Simulation summary

PBEsol predicts that HgSbAs (P3m1) has a Debye temperature derived from elastic moduli of 160.1 K.
BLYP predicts that CaIrAu (Imma) has a theoretical VBM–CBM gap of 0.0 eV.
HSE06 gives Mg2Ti2Ir2InAl (P-4m2) (-0.5% (001) biaxial strain) a cell volume per atom of 16 Å³ per atom.
r²SCAN predicts that BaZn2Si (Pmmn) has a density of states N(E) averaged over approximately EF ± 0.2 eV of 0.368 states/eV per atom, a polycrystalline shear modulus in the Voigt-Reuss-Hill approximation of 31.58 GPa, an isotropic Young's modulus in the Voigt–Reuss–Hill (VRH) scheme of 78.39 GPa, a ΔE relative to R3m of 3.06 meV/atom, a νH of 0.241 and a longitudinal acoustic velocity (polycrystalline average) of 4.099 km s⁻¹.
PET-OMat-S+D3(BJ) (machine-learned potential) predicts that CH2As4 (P1) (remark: doubtful: it relaxed to a cell whose proportions differ from the given one's by over 8%) has a compression modulus of 17 GPa.
PBEsol predicts that RuPd4CoSi3 (Amm2) has a min. optical phonon freq. at Γ (imag. as negative) of 72.82 cm-1.
PBEsol predicts that SiSn (Cm) (-0.5% (001) biaxial strain) has a strain energy per atom of 0.544 meV/atom and a ⟨σ∥⟩ (tension positive) of -0.595 GPa.
evGW0@PBEsol gives Ga2B3N5 (Cm) (-1.5% (010) biaxial strain) a theoretical VBM–CBM gap of 4.4 eV.
PBEsol+SOC gives LiTbNiSn (F-43m) a magnetic moment per atom of 1.5 Bohr magnetons per atom.
r²SCAN+D3(BJ) gives C5H8NO3PTe (P21/c) a cell volume per atom of 11 Å³ per atom.
r²SCAN predicts that NaMn3O6 (C2/m) has a largest atomic spin magnetic moment of 2.559 μ_B.
HSE06+BSE predicts that GaVO4 (P2/c) (same cell size and shape as GaTaO4) has a binding energy of the lowest zero-momentum exciton of 0.327 eV and a spectral position of the lowest-energy bright exciton of 2.393 eV.
r²SCAN+D3(BJ) gives Ga5Al3Te3Se5 (P3m1) ([11-20], [1-100] shear strain component = +3.6%) an effective mass of electrons of 0.52 mₑ.
PBEsol+SOC predicts that Zr2SnB (R-3m) has a heat of formation of -0.6 eV/atom.
SCAN+rVV10 gives BaTeF6 (C2/m) a theoretical Eg^dir of 4.720 eV.
M08-HX predicts that GeSc4Se7 (P-3m1) has a theoretical Eg^dir of 4.064 eV.